crystal; system; method; remark; calculated band gap [eV]
an antiparallel bilayer of PtSe2 in AbC AcB stacking; under a vertical pressure of 1 GPa, sites lettered from the bottom, anions in capitals; rev-vdW-DF2; not checked against measurements; 0.43